Relaxed structures from a DFT study of the etch step *W + *NH2 + HF(g) → *W-F + NH3(g) (HF turning NH2 into NH3; once the site has reacted with 2 HF) on bare tetragonal W2N(001), of the β-Mo2N type

They can include metastable forms and reference structures, such as a clean host or a free molecule. Learned potentials proposed many of the starting structures, and made any amorphous part.

A slab (FHN32W64), relaxed in r2SCAN+rVV10 with the first 48 atoms held:
98
Lattice="12.1025 0 0 0 12.1025 0 0 0 20" pbc="T T F"
W 3.026 0 6
W 9.077 0 6
W 0 3.026 6
W 6.051 3.026 6
W 3.026 6.051 6
W 9.077 6.051 6
W 0 9.077 6
W 6.051 9.077 6
N 4.538 1.513 6.143
N 10.59 1.513 6.143
N 1.513 4.538 6.143
N 7.564 4.538 6.143
N 4.538 7.564 6.143
N 10.59 7.564 6.143
N 1.513 10.59 6.143
N 7.564 10.59 6.143
W 0 0 6.286
W 6.051 0 6.286
W 3.026 3.026 6.286
W 9.077 3.026 6.286
W 0 6.051 6.286
W 6.051 6.051 6.286
W 3.026 9.077 6.286
W 9.077 9.077 6.286
W 1.513 1.513 7.96
W 7.564 1.513 7.96
W 4.538 4.538 7.96
W 10.59 4.538 7.96
W 1.513 7.564 7.96
W 7.564 7.564 7.96
W 4.538 10.59 7.96
W 10.59 10.59 7.96
N 3.026 0 8.103
N 9.077 0 8.103
N 0 3.026 8.103
N 6.051 3.026 8.103
N 3.026 6.051 8.103
N 9.077 6.051 8.103
N 0 9.077 8.103
N 6.051 9.077 8.103
W 4.538 1.513 8.246
W 10.59 1.513 8.246
W 1.513 4.538 8.246
W 7.564 4.538 8.246
W 4.538 7.564 8.246
W 10.59 7.564 8.246
W 1.513 10.59 8.246
W 7.564 10.59 8.246
N 4.529 10.585 10.049
W 0 0.007 10.085
N 1.528 1.522 10.101
N 7.564 1.513 10.071
W 3.035 3.029 10.117
W 9.077 3.037 10.12
N 10.596 4.543 10.077
N 4.546 4.55 10.062
W 0.006 6.055 10.147
W 6.05 6.062 10.14
N 1.514 7.571 10.065
N 7.549 7.56 10.067
W 3.035 9.074 10.062
W 9.053 9.067 10.118
N 10.576 10.581 10.1
W 6.035 12.09 10.134
W 9.093 0.007 10.333
W 6.054 3.028 10.335
W 12.1 3.013 10.338
W 9.075 6.049 10.341
W 3.024 6.055 10.337
W 0.004 9.093 10.33
W 6.035 9.1 10.362
W 3.039 12.09 10.363
W 1.444 10.609 11.944
W 10.672 1.434 11.95
W 4.554 1.561 11.96
W 1.535 4.506 11.968
W 7.569 4.537 11.975
W 4.487 7.561 11.961
W 10.563 7.588 11.964
W 7.607 10.595 11.96
W 1.399 1.404 12.111
W 7.576 1.553 12.072
W 4.541 4.552 12.071
W 10.572 4.555 12.08
W 1.466 7.503 12.075
W 7.562 7.56 12.076
W 10.712 10.698 12.111
N 2.991 9.108 12.207
W 4.602 10.63 12.18
N 6.09 0.041 12.329
N 2.997 2.989 12.301
N 9.114 3.007 12.328
N 6.046 6.059 12.341
N 9.112 9.119 12.301
N 12.082 6.029 12.366
N 0.031 12.08 13.037
F 4.535 10.568 14.083
H 0.035 12.075 14.065

A slab (FHN32W64), relaxed in r2SCAN+rVV10 with the first 48 atoms held:
98
Lattice="12.1025 0 0 0 12.1025 0 0 0 20" pbc="T T F"
W 3.026 0 6
W 9.077 0 6
W 0 3.026 6
W 6.051 3.026 6
W 3.026 6.051 6
W 9.077 6.051 6
W 0 9.077 6
W 6.051 9.077 6
N 4.538 1.513 6.143
N 10.59 1.513 6.143
N 1.513 4.538 6.143
N 7.564 4.538 6.143
N 4.538 7.564 6.143
N 10.59 7.564 6.143
N 1.513 10.59 6.143
N 7.564 10.59 6.143
W 0 0 6.286
W 6.051 0 6.286
W 3.026 3.026 6.286
W 9.077 3.026 6.286
W 0 6.051 6.286
W 6.051 6.051 6.286
W 3.026 9.077 6.286
W 9.077 9.077 6.286
W 1.513 1.513 7.96
W 7.564 1.513 7.96
W 4.538 4.538 7.96
W 10.59 4.538 7.96
W 1.513 7.564 7.96
W 7.564 7.564 7.96
W 4.538 10.59 7.96
W 10.59 10.59 7.96
N 3.026 0 8.103
N 9.077 0 8.103
N 0 3.026 8.103
N 6.051 3.026 8.103
N 3.026 6.051 8.103
N 9.077 6.051 8.103
N 0 9.077 8.103
N 6.051 9.077 8.103
W 4.538 1.513 8.246
W 10.59 1.513 8.246
W 1.513 4.538 8.246
W 7.564 4.538 8.246
W 4.538 7.564 8.246
W 10.59 7.564 8.246
W 1.513 10.59 8.246
W 7.564 10.59 8.246
W 9.064 9.065 10.028
W 6.051 0 10.14
N 1.531 1.532 10.087
N 7.564 1.506 10.073
W 3.041 3.042 10.103
W 9.068 3.025 10.12
N 10.584 4.531 10.071
N 4.556 4.557 10.071
W 0 6.052 10.14
N 1.505 7.564 10.072
N 7.561 7.562 10.063
W 3.025 9.068 10.119
N 4.53 10.584 10.071
N 10.581 10.582 10.121
W 12.099 12.1 10.093
W 6.057 6.057 10.155
W 3.021 0.007 10.333
W 0.006 3.022 10.333
W 6.047 3.016 10.342
W 3.016 6.048 10.342
W 9.084 6.057 10.337
W 6.057 9.084 10.337
W 12.098 9.113 10.357
W 9.112 12.098 10.357
W 10.672 1.45 11.946
W 10.542 7.564 11.946
W 7.563 10.542 11.946
W 1.451 10.671 11.946
W 4.529 1.53 11.97
W 1.528 4.528 11.97
W 7.585 4.511 11.972
W 4.511 7.587 11.972
W 1.431 1.432 12.098
W 7.554 1.523 12.077
W 4.544 4.546 12.077
W 10.586 4.568 12.076
W 7.506 7.506 12.079
W 1.522 7.554 12.077
N 9.096 9.097 12.14
W 4.568 10.589 12.076
W 10.754 10.756 12.244
N 2.997 2.998 12.292
N 9.121 2.995 12.321
N 2.994 9.121 12.319
N 6.06 0.005 12.352
N 6.028 6.029 12.367
N 0.004 6.06 12.352
N 0.093 0.091 13.06
H 0.064 0.059 14.087
F 10.51 10.498 14.125

A slab (F2H2N32W64, net moment 0.2 μB), relaxed in r2SCAN+rVV10 with the first 48 atoms held:
100
Lattice="12.1025 0 0 0 12.1025 0 0 0 20" pbc="T T F"
W 3.026 0 6
W 9.077 0 6
W 0 3.026 6
W 6.051 3.026 6
W 3.026 6.051 6
W 9.077 6.051 6
W 0 9.077 6
W 6.051 9.077 6
N 4.538 1.513 6.143
N 10.59 1.513 6.143
N 1.513 4.538 6.143
N 7.564 4.538 6.143
N 4.538 7.564 6.143
N 10.59 7.564 6.143
N 1.513 10.59 6.143
N 7.564 10.59 6.143
W 0 0 6.286
W 6.051 0 6.286
W 3.026 3.026 6.286
W 9.077 3.026 6.286
W 0 6.051 6.286
W 6.051 6.051 6.286
W 3.026 9.077 6.286
W 9.077 9.077 6.286
W 1.513 1.513 7.96
W 7.564 1.513 7.96
W 4.538 4.538 7.96
W 10.59 4.538 7.96
W 1.513 7.564 7.96
W 7.564 7.564 7.96
W 4.538 10.59 7.96
W 10.59 10.59 7.96
N 3.026 0 8.103
N 9.077 0 8.103
N 0 3.026 8.103
N 6.051 3.026 8.103
N 3.026 6.051 8.103
N 9.077 6.051 8.103
N 0 9.077 8.103
N 6.051 9.077 8.103
W 4.538 1.513 8.246
W 10.59 1.513 8.246
W 1.513 4.538 8.246
W 7.564 4.538 8.246
W 4.538 7.564 8.246
W 10.59 7.564 8.246
W 1.513 10.59 8.246
W 7.564 10.59 8.246
W 6.055 0.01 10.102
N 1.518 1.498 10.084
N 7.563 1.507 10.071
W 9.042 3.037 10.138
W 3.041 3.051 10.134
N 4.545 4.54 10.07
N 10.586 4.526 10.071
W 6.047 6.035 10.104
W 12.095 6.063 10.124
N 1.501 7.581 10.075
N 7.563 7.557 10.075
W 3.042 9.064 10.134
W 9.061 9.053 10.141
N 4.539 10.598 10.064
N 10.601 10.6 10.076
W 3.043 0.044 10.347
W 6.054 3.022 10.345
W 0.038 3.068 10.318
W 3.019 6.046 10.332
W 9.077 6.053 10.332
W 6.051 9.073 10.327
W 0.001 12.089 10.273
W 9.073 12.059 10.348
W 12.061 9.079 10.37
W 10.743 1.525 11.879
W 1.54 10.606 11.893
W 4.552 1.497 11.976
W 7.561 4.549 11.971
W 1.499 4.587 11.973
W 4.557 7.545 11.956
W 10.602 7.528 11.966
W 7.506 10.619 11.962
W 7.627 1.556 12.076
W 1.576 1.669 12.099
W 4.532 4.536 12.076
W 10.538 4.552 12.07
W 1.565 7.536 12.075
W 7.521 7.526 12.075
W 10.347 10.434 12.141
W 4.534 10.517 12.063
N 6.039 0.01 12.312
N 6.032 6.022 12.341
N 12.095 6.056 12.348
N 3.08 3.087 12.407
N 9.076 3.051 12.378
N 8.938 8.947 12.405
N 3.061 9.013 12.366
N 0.002 1.383 13.556
F 1.299 10.793 13.784
H 0.015 0.475 14.019
F 10.622 10.765 13.988
H 12.02 2.11 14.26

A slab (F2H2N32W64, net moment 0.1 μB), relaxed in r2SCAN+rVV10 with the first 48 atoms held:
100
Lattice="12.1025 0 0 0 12.1025 0 0 0 20" pbc="T T F"
W 3.03 0 6
W 9.08 0 6
W 0 3.03 6
W 6.05 3.03 6
W 3.03 6.05 6
W 9.08 6.05 6
W 0 9.08 6
W 6.05 9.08 6
N 4.54 1.51 6.14
N 10.59 1.51 6.14
N 1.51 4.54 6.14
N 7.56 4.54 6.14
N 4.54 7.56 6.14
N 10.59 7.56 6.14
N 1.51 10.59 6.14
N 7.56 10.59 6.14
W 0 0 6.29
W 6.05 0 6.29
W 3.03 3.03 6.29
W 9.08 3.03 6.29
W 0 6.05 6.29
W 6.05 6.05 6.29
W 3.03 9.08 6.29
W 9.08 9.08 6.29
W 1.51 1.51 7.96
W 7.56 1.51 7.96
W 4.54 4.54 7.96
W 10.59 4.54 7.96
W 1.51 7.56 7.96
W 7.56 7.56 7.96
W 4.54 10.59 7.96
W 10.59 10.59 7.96
N 3.03 0 8.1
N 9.08 0 8.1
N 0 3.03 8.1
N 6.05 3.03 8.1
N 3.03 6.05 8.1
N 9.08 6.05 8.1
N 0 9.08 8.1
N 6.05 9.08 8.1
W 4.54 1.51 8.25
W 10.59 1.51 8.25
W 1.51 4.54 8.25
W 7.56 4.54 8.25
W 4.54 7.56 8.25
W 10.59 7.56 8.25
W 1.51 10.59 8.25
W 7.56 10.59 8.25
N 1.498 1.518 10.084
N 7.583 1.502 10.076
W 3.051 3.039 10.136
W 9.064 3.04 10.135
N 4.54 4.544 10.071
N 10.6 4.54 10.064
W 6.034 6.046 10.105
W 0.011 6.054 10.099
N 1.509 7.562 10.07
N 7.557 7.563 10.075
W 3.036 9.04 10.139
W 9.051 9.06 10.143
N 4.526 10.586 10.072
N 10.599 10.599 10.075
W 6.062 12.095 10.125
W 3.07 0.039 10.317
W 12.088 0 10.272
W 0.045 3.044 10.346
W 6.044 3.016 10.332
W 9.073 6.049 10.326
W 3.023 6.053 10.346
W 6.052 9.076 10.332
W 12.059 9.072 10.346
W 9.078 12.059 10.37
W 10.606 1.539 11.892
W 1.523 10.741 11.877
W 4.587 1.499 11.975
W 1.495 4.553 11.977
W 7.543 4.556 11.957
W 10.62 7.505 11.962
W 4.552 7.56 11.973
W 7.528 10.601 11.967
W 1.666 1.578 12.098
W 7.535 1.56 12.076
W 4.533 4.529 12.077
W 10.508 4.528 12.064
W 7.528 7.518 12.075
W 1.558 7.63 12.077
W 10.437 10.343 12.141
W 4.552 10.537 12.071
N 0.008 6.037 12.305
N 6.021 6.03 12.34
N 3.086 3.078 12.409
N 9.008 3.055 12.367
N 8.946 8.937 12.404
N 3.053 9.077 12.379
N 6.055 12.094 12.351
N 1.386 0 13.554
F 10.791 1.291 13.782
H 0.478 0.014 14.019
F 10.766 10.624 13.987
H 2.113 12.018 14.258

A slab (F2H2N32W64, net moment 0.1 μB), relaxed in r2SCAN+rVV10 with the first 48 atoms held:
100
Lattice="12.1025 0 0 0 12.1025 0 0 0 22.5" pbc="T T F"
W 3.026 0 6
W 9.077 0 6
W 0 3.026 6
W 6.051 3.026 6
W 3.026 6.051 6
W 9.077 6.051 6
W 0 9.077 6
W 6.051 9.077 6
N 4.538 1.513 6.143
N 10.59 1.513 6.143
N 1.513 4.538 6.143
N 7.564 4.538 6.143
N 4.538 7.564 6.143
N 10.59 7.564 6.143
N 1.513 10.59 6.143
N 7.564 10.59 6.143
W 0 0 6.286
W 6.051 0 6.286
W 3.026 3.026 6.286
W 9.077 3.026 6.286
W 0 6.051 6.286
W 6.051 6.051 6.286
W 3.026 9.077 6.286
W 9.077 9.077 6.286
W 1.513 1.513 7.96
W 7.564 1.513 7.96
W 4.538 4.538 7.96
W 10.59 4.538 7.96
W 1.513 7.564 7.96
W 7.564 7.564 7.96
W 4.538 10.59 7.96
W 10.59 10.59 7.96
N 3.026 0 8.103
N 9.077 0 8.103
N 0 3.026 8.103
N 6.051 3.026 8.103
N 3.026 6.051 8.103
N 9.077 6.051 8.103
N 0 9.077 8.103
N 6.051 9.077 8.103
W 4.538 1.513 8.246
W 10.59 1.513 8.246
W 1.513 4.538 8.246
W 7.564 4.538 8.246
W 4.538 7.564 8.246
W 10.59 7.564 8.246
W 1.513 10.59 8.246
W 7.564 10.59 8.246
N 1.498 1.52 10.084
N 7.582 1.502 10.075
W 3.051 3.041 10.135
W 9.065 3.04 10.134
N 4.54 4.545 10.07
N 10.6 4.54 10.064
W 6.034 6.047 10.104
W 0.011 6.055 10.101
N 1.509 7.565 10.07
N 7.557 7.564 10.075
W 3.037 9.042 10.138
W 9.053 9.061 10.141
N 4.527 10.587 10.071
N 10.601 10.601 10.076
W 6.062 12.095 10.125
W 3.069 0.04 10.318
W 12.088 0.003 10.272
W 0.044 3.044 10.348
W 6.045 3.018 10.332
W 9.072 6.049 10.326
W 3.022 6.055 10.346
W 6.053 9.076 10.332
W 12.06 9.074 10.348
W 9.079 12.062 10.37
W 10.608 1.54 11.893
W 1.525 10.743 11.877
W 4.588 1.501 11.974
W 1.497 4.553 11.976
W 7.541 4.556 11.956
W 10.62 7.507 11.961
W 4.552 7.564 11.971
W 7.528 10.601 11.966
W 1.668 1.578 12.098
W 7.537 1.56 12.075
W 4.533 4.532 12.076
W 10.509 4.532 12.064
W 7.53 7.517 12.074
W 1.557 7.625 12.076
W 10.433 10.346 12.141
W 4.55 10.54 12.07
N 0.007 6.037 12.309
N 6.021 6.032 12.341
N 3.087 3.08 12.409
N 9.009 3.058 12.368
N 8.945 8.938 12.405
N 3.051 9.076 12.378
N 6.055 12.094 12.351
N 1.387 0.002 13.555
F 10.791 1.294 13.784
H 0.479 0.016 14.02
F 10.766 10.621 13.988
H 2.114 12.02 14.259

A slab (F3H3N32W64, net moment 0.4 μB), relaxed in r2SCAN+rVV10 with the first 48 atoms held:
102
Lattice="12.1025 0 0 0 12.1025 0 0 0 22.5" pbc="T T F"
W 3.026 0 6
W 9.077 0 6
W 0 3.026 6
W 6.051 3.026 6
W 3.026 6.051 6
W 9.077 6.051 6
W 0 9.077 6
W 6.051 9.077 6
N 4.538 1.513 6.143
N 10.59 1.513 6.143
N 1.513 4.538 6.143
N 7.564 4.538 6.143
N 4.538 7.564 6.143
N 10.59 7.564 6.143
N 1.513 10.59 6.143
N 7.564 10.59 6.143
W 0 0 6.286
W 6.051 0 6.286
W 3.026 3.026 6.286
W 9.077 3.026 6.286
W 0 6.051 6.286
W 6.051 6.051 6.286
W 3.026 9.077 6.286
W 9.077 9.077 6.286
W 1.513 1.513 7.96
W 7.564 1.513 7.96
W 4.538 4.538 7.96
W 10.59 4.538 7.96
W 1.513 7.564 7.96
W 7.564 7.564 7.96
W 4.538 10.59 7.96
W 10.59 10.59 7.96
N 3.026 0 8.103
N 9.077 0 8.103
N 0 3.026 8.103
N 6.051 3.026 8.103
N 3.026 6.051 8.103
N 9.077 6.051 8.103
N 0 9.077 8.103
N 6.051 9.077 8.103
W 4.538 1.513 8.246
W 10.59 1.513 8.246
W 1.513 4.538 8.246
W 7.564 4.538 8.246
W 4.538 7.564 8.246
W 10.59 7.564 8.246
W 1.513 10.59 8.246
W 7.564 10.59 8.246
W 0.001 6.042 10.035
N 1.5 1.526 10.073
N 7.587 1.504 10.082
W 3.054 3.038 10.136
W 9.064 3.039 10.145
N 4.542 4.545 10.075
N 10.591 4.542 10.062
W 6.027 6.047 10.11
N 1.503 7.54 10.075
N 7.565 7.575 10.083
N 4.523 10.584 10.077
N 10.605 10.617 10.076
W 6.072 12.099 10.125
W 3.034 9.034 10.154
W 9.064 9.083 10.158
W 12.083 0.011 10.258
W 3.09 0.058 10.317
W 6.041 3.015 10.337
W 0.051 3.056 10.326
W 9.056 6.035 10.323
W 6.058 9.081 10.333
W 12.068 9.056 10.335
W 3.017 6.078 10.36
W 9.072 12.057 10.378
W 1.515 10.792 11.847
W 10.626 1.508 11.903
W 10.589 7.437 11.925
W 4.586 1.508 11.98
W 1.472 4.555 11.97
W 7.536 4.55 11.959
W 4.556 7.564 11.975
W 7.547 10.595 11.981
W 7.522 1.546 12.084
W 1.631 1.633 12.085
W 4.524 4.547 12.08
W 10.487 4.453 12.065
W 7.516 7.507 12.08
W 1.567 7.76 12.113
W 10.483 10.276 12.1
W 4.579 10.567 12.073
N 0.016 6.045 12.201
N 8.988 3.019 12.389
N 3.096 3.084 12.411
N 6.018 6.025 12.352
N 8.937 8.91 12.418
N 3.101 9.134 12.381
N 6.063 12.098 12.363
N 1.393 0.026 13.535
F 10.678 0.92 13.744
H 0.493 0.049 14.013
F 11.217 9.92 14.001
F 0.823 8.303 14.138
H 0.077 9.029 14.097
H 2.133 12.047 14.225

A slab (F3H3N32W64), relaxed in r2SCAN+rVV10 with the first 48 atoms held:
102
Lattice="12.1025 0 0 0 12.1025 0 0 0 22.5" pbc="T T F"
W 3.026 0 6
W 9.077 0 6
W 0 3.026 6
W 6.051 3.026 6
W 3.026 6.051 6
W 9.077 6.051 6
W 0 9.077 6
W 6.051 9.077 6
N 4.538 1.513 6.143
N 10.59 1.513 6.143
N 1.513 4.538 6.143
N 7.564 4.538 6.143
N 4.538 7.564 6.143
N 10.59 7.564 6.143
N 1.513 10.59 6.143
N 7.564 10.59 6.143
W 0 0 6.286
W 6.051 0 6.286
W 3.026 3.026 6.286
W 9.077 3.026 6.286
W 0 6.051 6.286
W 6.051 6.051 6.286
W 3.026 9.077 6.286
W 9.077 9.077 6.286
W 1.513 1.513 7.96
W 7.564 1.513 7.96
W 4.538 4.538 7.96
W 10.59 4.538 7.96
W 1.513 7.564 7.96
W 7.564 7.564 7.96
W 4.538 10.59 7.96
W 10.59 10.59 7.96
N 3.026 0 8.103
N 9.077 0 8.103
N 0 3.026 8.103
N 6.051 3.026 8.103
N 3.026 6.051 8.103
N 9.077 6.051 8.103
N 0 9.077 8.103
N 6.051 9.077 8.103
W 4.538 1.513 8.246
W 10.59 1.513 8.246
W 1.513 4.538 8.246
W 7.564 4.538 8.246
W 4.538 7.564 8.246
W 10.59 7.564 8.246
W 1.513 10.59 8.246
W 7.564 10.59 8.246
W 0 6.043 10.035
N 1.501 1.526 10.074
N 7.587 1.505 10.082
W 3.053 3.039 10.136
W 9.063 3.038 10.144
N 4.542 4.545 10.074
N 10.592 4.542 10.062
W 6.026 6.047 10.11
N 1.504 7.541 10.074
N 7.565 7.576 10.083
N 4.524 10.585 10.077
N 10.605 10.618 10.077
W 6.073 12.098 10.128
W 3.033 9.034 10.154
W 9.062 9.083 10.157
W 12.083 0.012 10.258
W 3.087 0.055 10.316
W 6.042 3.016 10.337
W 0.05 3.055 10.327
W 9.056 6.034 10.322
W 6.056 9.079 10.334
W 12.069 9.058 10.334
W 3.018 6.08 10.36
W 9.074 12.058 10.379
W 1.515 10.792 11.848
W 10.626 1.51 11.904
W 10.589 7.437 11.924
W 4.585 1.507 11.976
W 1.472 4.555 11.969
W 7.536 4.551 11.961
W 4.556 7.565 11.977
W 7.545 10.595 11.978
W 7.521 1.542 12.084
W 1.632 1.63 12.086
W 4.523 4.546 12.08
W 10.483 4.456 12.065
W 7.517 7.505 12.08
W 1.567 7.757 12.111
W 10.483 10.272 12.1
W 4.578 10.567 12.073
N 0.015 6.044 12.203
N 8.986 3.018 12.387
N 3.094 3.083 12.411
N 6.017 6.024 12.351
N 8.936 8.91 12.416
N 3.1 9.133 12.38
N 6.061 12.097 12.367
N 1.393 0.025 13.537
F 10.679 0.927 13.746
H 0.493 0.05 14.016
F 11.215 9.919 13.999
F 0.825 8.3 14.142
H 0.082 9.023 14.1
H 2.133 12.045 14.227

A slab (F3N31W64, net moment 0.1 μB), relaxed in r2SCAN+rVV10 with the first 48 atoms held:
98
Lattice="12.1025 0 0 0 12.1025 0 0 0 22.5" pbc="T T F"
W 3.026 0 6
W 9.077 0 6
W 0 3.026 6
W 6.051 3.026 6
W 3.026 6.051 6
W 9.077 6.051 6
W 0 9.077 6
W 6.051 9.077 6
N 4.538 1.513 6.143
N 10.59 1.513 6.143
N 1.513 4.538 6.143
N 7.564 4.538 6.143
N 4.538 7.564 6.143
N 10.59 7.564 6.143
N 1.513 10.59 6.143
N 7.564 10.59 6.143
W 0 0 6.286
W 6.051 0 6.286
W 3.026 3.026 6.286
W 9.077 3.026 6.286
W 0 6.051 6.286
W 6.051 6.051 6.286
W 3.026 9.077 6.286
W 9.077 9.077 6.286
W 1.513 1.513 7.96
W 7.564 1.513 7.96
W 4.538 4.538 7.96
W 10.59 4.538 7.96
W 1.513 7.564 7.96
W 7.564 7.564 7.96
W 4.538 10.59 7.96
W 10.59 10.59 7.96
N 3.026 0 8.103
N 9.077 0 8.103
N 0 3.026 8.103
N 6.051 3.026 8.103
N 3.026 6.051 8.103
N 9.077 6.051 8.103
N 0 9.077 8.103
N 6.051 9.077 8.103
W 4.538 1.513 8.246
W 10.59 1.513 8.246
W 1.513 4.538 8.246
W 7.564 4.538 8.246
W 4.538 7.564 8.246
W 10.59 7.564 8.246
W 1.513 10.59 8.246
W 7.564 10.59 8.246
W 6.056 0.001 10.025
N 1.518 1.504 10.081
N 7.552 1.498 10.08
N 4.539 4.541 10.074
N 10.591 4.533 10.073
W 6.04 6.031 10.107
W 0.015 6.068 10.125
N 1.513 7.586 10.084
N 7.554 7.555 10.068
W 9.055 9.06 10.138
N 4.54 10.594 10.069
N 10.587 10.605 10.072
W 9.044 3.027 10.151
W 3.036 3.052 10.154
W 3.049 9.059 10.156
W 3.067 0.057 10.316
W 0.041 3.083 10.319
W 3 6.03 10.338
W 9.08 6.061 10.325
W 6.068 9.095 10.326
W 12.026 9.059 10.348
W 12.086 12.096 10.258
W 6.073 3.01 10.364
W 9.056 12.082 10.382
W 10.747 1.53 11.841
W 1.569 10.596 11.809
W 7.556 4.585 11.949
W 4.52 1.457 11.962
W 1.503 4.575 11.977
W 4.549 7.543 11.951
W 10.589 7.546 11.97
W 7.479 10.593 11.96
W 1.62 1.582 12.079
W 4.533 4.541 12.081
W 10.549 4.593 12.066
W 1.514 7.566 12.085
W 7.52 7.554 12.068
W 10.416 10.438 12.141
W 4.463 10.503 12.075
N 6.047 0.01 12.162
W 7.705 1.641 12.188
N 6.033 6.043 12.346
N 3.07 3.088 12.413
N 9.122 3.131 12.383
N 12.096 6.058 12.358
N 3.019 9.01 12.409
N 8.965 8.977 12.398
F 0.01 1.481 13.474
F 10.765 10.808 13.959
F 7.604 1.442 14.071

A slab (F3N31W64, net moment 0.1 μB), relaxed in r2SCAN+rVV10 with the first 48 atoms held:
98
Lattice="12.1025 0 0 0 12.1025 0 0 0 22.5" pbc="T T F"
W 3.026 0 6
W 9.077 0 6
W 0 3.026 6
W 6.051 3.026 6
W 3.026 6.051 6
W 9.077 6.051 6
W 0 9.077 6
W 6.051 9.077 6
N 4.538 1.513 6.143
N 10.59 1.513 6.143
N 1.513 4.538 6.143
N 7.564 4.538 6.143
N 4.538 7.564 6.143
N 10.59 7.564 6.143
N 1.513 10.59 6.143
N 7.564 10.59 6.143
W 0 0 6.286
W 6.051 0 6.286
W 3.026 3.026 6.286
W 9.077 3.026 6.286
W 0 6.051 6.286
W 6.051 6.051 6.286
W 3.026 9.077 6.286
W 9.077 9.077 6.286
W 1.513 1.513 7.96
W 7.564 1.513 7.96
W 4.538 4.538 7.96
W 10.59 4.538 7.96
W 1.513 7.564 7.96
W 7.564 7.564 7.96
W 4.538 10.59 7.96
W 10.59 10.59 7.96
N 3.026 0 8.103
N 9.077 0 8.103
N 0 3.026 8.103
N 6.051 3.026 8.103
N 3.026 6.051 8.103
N 9.077 6.051 8.103
N 0 9.077 8.103
N 6.051 9.077 8.103
W 4.538 1.513 8.246
W 10.59 1.513 8.246
W 1.513 4.538 8.246
W 7.564 4.538 8.246
W 4.538 7.564 8.246
W 10.59 7.564 8.246
W 1.513 10.59 8.246
W 7.564 10.59 8.246
N 1.493 1.518 10.085
N 7.579 1.504 10.073
W 3.047 3.034 10.147
W 9.063 3.042 10.132
N 4.536 4.541 10.075
N 10.598 4.541 10.065
W 6.035 6.049 10.104
W 0.012 6.052 10.106
N 1.509 7.566 10.076
N 7.554 7.563 10.073
W 9.051 9.063 10.141
N 4.525 10.589 10.073
N 10.598 10.598 10.075
W 6.06 12.099 10.124
W 3.025 9.053 10.156
W 3.078 0.042 10.318
W 12.086 0.001 10.272
W 0.038 3.044 10.348
W 6.042 3.017 10.333
W 3.013 6.044 10.346
W 9.072 6.051 10.325
W 6.057 9.083 10.331
W 12.074 9.083 10.35
W 9.079 12.06 10.365
W 10.607 1.533 11.888
W 1.537 10.698 11.854
W 4.596 1.497 11.973
W 1.493 4.553 11.981
W 7.542 4.559 11.953
W 10.617 7.512 11.957
W 4.548 7.557 11.963
W 7.533 10.605 11.967
W 1.682 1.583 12.08
W 7.55 1.566 12.073
W 4.538 4.539 12.079
W 10.508 4.539 12.065
W 7.527 7.523 12.072
W 1.554 7.617 12.081
W 10.441 10.353 12.148
W 4.558 10.535 12.07
N 0.005 6.037 12.317
N 6.025 6.037 12.346
N 3.102 3.087 12.417
N 9.013 3.067 12.368
N 8.95 8.945 12.4
N 3.057 9.072 12.395
N 6.06 12.098 12.351
F 1.534 0.057 13.486
F 10.862 1.352 13.759
F 10.767 10.62 13.981

A slab (F3N31W64), relaxed in r2SCAN+rVV10 with the first 48 atoms held:
98
Lattice="12.1025 0 0 0 12.1025 0 0 0 22.5" pbc="T T F"
W 3.026 0 6
W 9.077 0 6
W 0 3.026 6
W 6.051 3.026 6
W 3.026 6.051 6
W 9.077 6.051 6
W 0 9.077 6
W 6.051 9.077 6
N 4.538 1.513 6.143
N 10.59 1.513 6.143
N 1.513 4.538 6.143
N 7.564 4.538 6.143
N 4.538 7.564 6.143
N 10.59 7.564 6.143
N 1.513 10.59 6.143
N 7.564 10.59 6.143
W 0 0 6.286
W 6.051 0 6.286
W 3.026 3.026 6.286
W 9.077 3.026 6.286
W 0 6.051 6.286
W 6.051 6.051 6.286
W 3.026 9.077 6.286
W 9.077 9.077 6.286
W 1.513 1.513 7.96
W 7.564 1.513 7.96
W 4.538 4.538 7.96
W 10.59 4.538 7.96
W 1.513 7.564 7.96
W 7.564 7.564 7.96
W 4.538 10.59 7.96
W 10.59 10.59 7.96
N 3.026 0 8.103
N 9.077 0 8.103
N 0 3.026 8.103
N 6.051 3.026 8.103
N 3.026 6.051 8.103
N 9.077 6.051 8.103
N 0 9.077 8.103
N 6.051 9.077 8.103
W 4.538 1.513 8.246
W 10.59 1.513 8.246
W 1.513 4.538 8.246
W 7.564 4.538 8.246
W 4.538 7.564 8.246
W 10.59 7.564 8.246
W 1.513 10.59 8.246
W 7.564 10.59 8.246
N 1.498 1.506 10.076
N 7.57 1.502 10.069
W 9.06 3.043 10.127
W 3.036 3.053 10.138
N 4.536 4.549 10.068
N 10.601 4.532 10.068
W 0.01 6.046 10.121
W 6.042 6.06 10.099
N 1.508 7.575 10.075
N 7.553 7.566 10.068
W 9.048 9.067 10.137
N 4.526 10.593 10.076
N 10.597 10.604 10.077
W 6.056 12.091 10.121
W 3.042 9.06 10.154
W 12.091 0.012 10.315
W 3.047 0.06 10.336
W 6.05 3.029 10.325
W 3.007 6.038 10.333
W 9.072 6.052 10.324
W 6.065 9.096 10.333
W 12.044 9.056 10.335
W 0.046 3.033 10.361
W 9.07 12.056 10.36
W 1.555 10.548 11.814
W 10.579 1.523 11.89
W 7.539 4.564 11.949
W 4.584 1.5 11.958
W 1.492 4.575 11.973
W 10.603 7.519 11.956
W 4.538 7.563 11.953
W 7.529 10.611 11.974
W 1.742 1.635 12.15
W 7.559 1.59 12.066
W 10.511 4.544 12.066
W 4.563 4.572 12.068
W 7.53 7.539 12.068
W 1.528 7.576 12.076
W 4.527 10.576 12.076
W 10.469 10.361 12.15
N 6.069 0.014 12.343
N 12.088 6.034 12.342
N 6.039 6.063 12.347
N 3.138 3.141 12.397
N 9.011 3.09 12.368
N 3.055 9.048 12.4
N 8.962 8.965 12.397
F 10.769 1.332 13.758
F 1.49 1.264 13.977
F 10.845 10.616 13.975
